Ti5Pt3 (space group Cmmm, no. 65); MACE-MPA-0 (machine-learned potential); Voigt–Reuss–Hill shear modulus 30.76 GPa; modulus of elasticity (Hill average) 87.02 GPa; frequency of the highest optical mode at Γ in the computed cell 237.1 cm-1; isotropic Poisson ratio (VRH) 0.414; v_L (polycrystal) 4.422 km s⁻¹; polycrystalline shear wave velocity 1.692 km s⁻¹
stannite Cu2ZnSnS4; GGA-PBEsol; Voigt–Reuss–Hill shear modulus 30.25 GPa; modulus of elasticity (Hill average) 80.54 GPa; elastic constant C11 103.2 GPa; elastic constant C12 68.57 GPa; elastic constant C13 66.81 GPa; elastic constant C33 104.9 GPa
CsLiCdO2 (space group C2/m); r²SCAN; Voigt–Reuss–Hill shear modulus 13.76 GPa; modulus of elasticity (Hill average) 37.76 GPa; isotropic Poisson ratio (VRH) 0.372; v_L (polycrystal) 3.534 km s⁻¹; polycrystalline shear wave velocity 1.594 km s⁻¹; Debye temperature Θ_D from the average sound velocity 206.4 K
Ag2RuBr6 (space group R-3, no. 148); rVV10; Voigt–Reuss–Hill shear modulus 10.26 GPa; modulus of elasticity (Hill average) 27.26 GPa; elastic constant C11 50.82 GPa; elastic constant C12 28.49 GPa; elastic constant C13 15.67 GPa; elastic constant C33 31.06 GPa